First-principles data

At the HSE06@PBE level, ordered AlSb0.75P0.25 in P-43m (-2% (001) biaxial strain) shows a calculated band gap of 1.4 eV.
At the HSE06@PBE level, Cd2SeTe in P3m1 (+2.25% biaxial strain in the (0001) plane, other dimensions held) shows a calculated band gap of 0.8 eV.
At the GGA-PBE level, ordered W0.75Mo0.25S0.5Se1.5 in Pm shows a calculated band gap of 0.9 eV.
At the optB86b-vdW level, Ti2MoN3 in P-3m1 (at p = 10 GPa) shows a calculated band gap of 0.0 eV.
At the r²SCAN level, ordered Hf0.5Ti0.5O2 in P2_1/c shows a calculated band gap of 2.6 eV. As measured, Hf0.5Ti0.5O2 (orthorhombic, Pbcn) has an optical gap of 3.42 eV (film, annealed, indirect allowed transition, XPS Hf:Ti 0.38:0.62, optical absorption).
According to GGA-PBE, BaSrNBr in R3m (uniaxially strained by +1.2% along [0001]) has a calculated band gap of 1.6 eV.
At the HSE06@PBE level, CsRbFCl in P4mm (+1.5% [110] uniaxial strain, lateral dimensions fixed) shows a calculated band gap of 6.2 eV.
According to GW (G₀W₀@LDA), rock-salt CuCl has a calculated band gap of 1.6 eV. As measured, CuCl (phase not stated) has a band gap of 3.4 eV (4.2 K, direct).
At the GGA-PBEsol level, ordered PbCl0.4Br1.6 in P4/n shows a calculated band gap of 2.5 eV.
At the GGA-PBEsol level, SnV2CGe2 in I-4m2 shows a calculated band gap of 0.0 eV.
At the HSE level, KLaTi2O6 in I-42m (+3% (001) biaxial strain) shows a calculated band gap of 3.3 eV.
According to HSE06@PBE, MgGeO2 in P4mm (at p = 3 GPa) has a calculated band gap of 2.1 eV.
At the HSE level, ordered PbSnSTe0.5Se0.5 in Pmm2 (remark: doubtful: the step to a band edge, which was taken from another method's bands, may not hold here) shows a calculated band gap of 0.4 eV.
At the SCAN level, CuInSn2P4 in I-4 (+2.4% [001] uniaxial strain, lateral dimensions fixed) shows a calculated band gap of 0.3 eV.
At the rev-vdW-DF2 level, GeCdSeTe in P-6m2 shows a calculated band gap of 0.0 eV.
At the r2SCANh level, MgMnSe2 in P-4m2 shows a calculated band gap of 3.5 eV.
According to HSE, ordered SnS1.5Se0.5 in Pm (+1% (100) biaxial strain) has a calculated band gap of 1.7 eV.
At the PBE0@PBE level, 3C-GaP (uniaxially strained by -2% along [110]) shows a calculated band gap of 2.7 eV. When unstrained GaP (sphalerite, F-43m) is measured, the band gap is 2.24 eV (298 K).
According to GGA-PBEsol, MnFeNi6 in P4/mmm (-2.25% biaxial strain in the (110) plane) has a calculated band gap of 0.0 eV.
According to GGA-PBE, YTaO4 in P-4m2 (at p = 6 GPa) has a calculated band gap of 2.3 eV. Measurements on YTaO4 (phase not stated) at ambient pressure find an optical gap of 5.2 eV (luminescence excitation spectrum).
At the PBE+D3(BJ) level, ordered Mg0.5Zn0.5Cl2 in P2/m shows a calculated band gap of 4.3 eV.
According to MS2, L12 PdCu3 has a calculated band gap of 0.0 eV. In the lab, PdCu3 (Fm-3m) shows a band gap of 0 eV (a metal, no gap).
At the rVV10 level, 2H graphite (C) (+1% (0001) biaxial strain) shows a calculated band gap of 0.0 eV. Experimentally, unstrained C (graphite, P63/mmc) has a band gap of 0.0 eV (0 K).
According to B3LYP, B20 CoSi in P2_13 (+1.6% (111) biaxial strain) (remark: doubtful: the step to a band edge, which was taken from another method's bands, may not hold here) has a calculated band gap of 0.6 eV.